First-principles data

Crystal	Space group	Case	Theory	Remark	Surface formation energy [J/m^2]
(001)-oriented delta-TiN surface	-	12.6 Å thick	PET-MAD-S 1.6 (machine-learned potential)	-	1.3
(100)-oriented NaCuSe surface	P4/nmm, no. 129	6.0 Å thick	revPBE	doubtful: it includes the strain energy of another functional's geometry	0.3
(100)-oriented LaPdRuSn2 surface	I-4m2, no. 119	6.7 Å thick	PET-MAD-S 1.6 (machine-learned potential)	-	1.2
(11-20)-oriented InAlN2 surface	R3m, no. 160	5.0 Å thick	LAK	doubtful: it includes the strain energy of another functional's geometry	1.7
(110)-oriented NaCl-type RbBr surface	-	14.9 Å thick	r2SCAN+D4	doubtful: it includes the strain energy of another functional's geometry	0.3
(010)-oriented monoclinic KO3Cl surface	-	11.2 Å thick	DFT-LDA	-	0.3
NiAs-type CrTe	P63/mmc	(10-10) surface, 3.5 Å film	MACE-MPA-0 (machine-learned potential)	-	0.4
(001)-oriented Al4GeO8 surface	C2/m, no. 12	15.2 Å thick	SevenNet-0 (machine-learned potential)	-	1.3